Calculated properties

Crystal & Symmetry & System & Functional & Result & experiment \\
\hline
triclinic Si₃N₂H₇Br₇ & P1, triclinic & - & r²SCAN+D4 & ρ_calc 2.60 g cm⁻³; formation energy ΔE_cp relative to the most competing phases 91 meV atom⁻¹ & - \\
CdO & F-43m & - & r²SCAN+rVV10 & ρ_calc 6.61 g cm⁻³; formation energy ΔE_cp relative to the most competing phases 131 meV atom⁻¹; cohesion energy 3.27 eV per atom & CdO (Fm-3m): density = 8.15 g/cm³ (293 K, crystalline); CdO (cubic, Fm-3m): cohesive energy = 3.1916 eV per atom (0 K) \\
BaAu2Se2 & Pnma & - & r²SCAN+rVV10 & ρ_calc 7.94 g cm⁻³; cohesion energy 4.02 eV per atom & - \\
tetragonal HgK₂O₂ & I4/mmm, tetragonal & - & r²SCAN+rVV10 & ρ_calc 5.00 g cm⁻³; formation energy ΔE_cp relative to the most competing phases -223 meV atom⁻¹; cohesion energy 2.88 eV per atom & - \\
monoclinic ScMnLa₂O₆ & P2₁/c, monoclinic & - & PBE & ρ_calc 6.05 g cm⁻³; formation energy ΔE_cp relative to the most competing phases 36 meV atom⁻¹; cohesion energy 6.55 eV per atom & - \\
orthorhombic PdMg₂Eu & Cmcm, orthorhombic & - & PBE & ρ_calc 5.31 g cm⁻³; formation energy ΔE_cp relative to the most competing phases -17 meV atom⁻¹; cohesion energy 2.66 eV per atom; density of states at the Fermi level 0.74 per eV per atom & - \\
monoclinic SrRaAt₄ & P2₁/m, monoclinic & - & r²SCAN+rVV10 & ρ_calc 6.40 g cm⁻³; formation energy ΔE_cp relative to the most competing phases 37 meV atom⁻¹ & - \\
monoclinic MgCoO₅As & C2/c, monoclinic & - & r²SCAN+U & ρ_calc 4.25 g cm⁻³ & - \\
Li7Al12 & F-43m & - & r2SCAN & ρ_calc 1.71 g cm⁻³; cohesion energy 2.80 eV per atom; density of states at the Fermi level 0.49 per eV per atom & - \\
tetragonal MnBe₂MgTe₄ & I-42m, tetragonal & - & r²SCAN+rVV10 & ρ_calc 4.66 g cm⁻³; cohesion energy 3.45 eV per atom & - \\
orthorhombic SnGaRbTe₄ & I222, orthorhombic & nonmagnetic calculation & r²SCAN+rVV10 & ρ_calc 4.82 g cm⁻³; cohesion energy 3.04 eV per atom & - \\
hexagonal PtNaSb & P6₃/mmc, hexagonal & - & r²SCAN+rVV10 & ρ_calc 9.82 g cm⁻³; formation energy ΔE_cp relative to the most competing phases 84 meV atom⁻¹; cohesion energy 3.82 eV per atom; density of states at the Fermi level 0.35 per eV per atom & - \\
Dy2Al3Si2 & C2/m & - & r2SCAN & ρ_calc 5.81 g cm⁻³; formation energy ΔE_cp relative to the most competing phases -6 meV atom⁻¹; density of states at the Fermi level 0.29 per eV per atom & - \\
anhydrite (CaSO₄) & - & - & r2SCAN & ρ_calc 2.97 g cm⁻³; formation energy ΔE_cp relative to the most competing phases -255 meV atom⁻¹; cohesion energy 5.13 eV per atom & density = 2.96 g/cm³ (anhydrous), cohesive energy = 2887.8 kJ/mol (298 K, standard enthalpy of atomisation) \\
cubic VCsO₃ & Pm-3m, cubic & - & r²SCAN+rVV10 & ρ_calc 6.24 g cm⁻³; formation energy ΔE_cp relative to the most competing phases 602 meV atom⁻¹; cohesion energy 4.84 eV per atom & - \\
orthorhombic CaN₆ & Fddd, orthorhombic & - & r²SCAN+rVV10 & ρ_calc 2.28 g cm⁻³; formation energy ΔE_cp relative to the most competing phases 65 meV atom⁻¹; cohesion energy 4.69 eV per atom & density = 2.2 g/cm³ \\
TiNBr & Pca21 & - & r²SCAN+rVV10 & ρ_calc 3.43 g cm⁻³; formation energy ΔE_cp relative to the most competing phases 156 meV atom⁻¹; cohesion energy 5.22 eV per atom & - \\
KTlTe2 & I4/mcm & - & r²SCAN+rVV10 & ρ_calc 6.04 g cm⁻³; formation energy ΔE_cp relative to the most competing phases 6 meV atom⁻¹; cohesion energy 2.73 eV per atom & - \\
tetragonal CrCoKF₆ & I-4m2, tetragonal & - & r2SCAN & ρ_calc 3.59 g cm⁻³; formation energy ΔE_cp relative to the most competing phases 27 meV atom⁻¹; cohesion energy 4.41 eV per atom & - \\
orthorhombic V₂HfS₄ & Pmna, orthorhombic & - & r2SCAN & ρ_calc 5.34 g cm⁻³; formation energy ΔE_cp relative to the most competing phases 17 meV atom⁻¹; cohesion energy 5.45 eV per atom & - \\
monoclinic NbRb₂Br₄F₂ & C2/m, monoclinic & - & r²SCAN+rVV10 & ρ_calc 4.00 g cm⁻³; formation energy ΔE_cp relative to the most competing phases -14 meV atom⁻¹; cohesion energy 3.94 eV per atom & - \\
tetragonal Ba₂C₂S & P4/nmm, tetragonal & - & r2SCAN & ρ_calc 4.02 g cm⁻³; cohesion energy 5.46 eV per atom & - \\
double perovskite MoCoBa₂O₆ & - & - & r²SCAN+U & ρ_calc 6.56 g cm⁻³; formation energy ΔE_cp relative to the most competing phases -55 meV atom⁻¹ & - \\
cubic Pt₈Si₃ & Pm-3m, cubic & - & r2SCAN & ρ_calc 15.65 g cm⁻³; formation energy ΔE_cp relative to the most competing phases 11 meV atom⁻¹; cohesion energy 6.05 eV per atom; density of states at the Fermi level 0.35 per eV per atom & - \\
tetragonal Be₂SrN₂ & P4/mbm, tetragonal & - & r2SCAN & ρ_calc 3.70 g cm⁻³; formation energy ΔE_cp relative to the most competing phases 23 meV atom⁻¹; cohesion energy 4.99 eV per atom & - \\
hexagonal Ga₄Hf₅ & P6₃/mcm, hexagonal & - & r2SCAN & ρ_calc 11.57 g cm⁻³; formation energy ΔE_cp relative to the most competing phases 58 meV atom⁻¹; cohesion energy 5.30 eV per atom; density of states at the Fermi level 0.85 per eV per atom & - \\
EuCl2 & Pnma & - & r²SCAN+rVV10 & ρ_calc 5.03 g cm⁻³; formation energy ΔE_cp relative to the most competing phases -80 meV atom⁻¹; cohesion energy 4.51 eV per atom & density = 4.9 g/cm³ (PbCl2 type, 298 K, X-ray diffraction) \\
Cs12Ag6F19 & P-1 & - & r2SCAN & ρ_calc 5.03 g cm⁻³; formation energy ΔE_cp relative to the most competing phases 25 meV atom⁻¹; cohesion energy 3.43 eV per atom & - \\
cubic ScGdF₆ & Fm-3m, cubic & - & r2SCAN & ρ_calc 3.45 g cm⁻³; formation energy ΔE_cp relative to the most competing phases 72 meV atom⁻¹; cohesion energy 5.93 eV per atom & - \\
orthorhombic BeNi₃Sc₂Si₄ & Ibam, orthorhombic & nonmagnetic calculation & r2SCAN & ρ_calc 4.78 g cm⁻³; cohesion energy 5.11 eV per atom; density of states at the Fermi level 0.22 per eV per atom & - \\
Ba2PtH6 & Cmce & - & r2SCAN & ρ_calc 6.07 g cm⁻³; formation energy ΔE_cp relative to the most competing phases -21 meV atom⁻¹; cohesion energy 3.31 eV per atom & - \\
CsTe & P-62m & - & PBE & ρ_calc 3.90 g cm⁻³; cohesion energy 2.46 eV per atom & - \\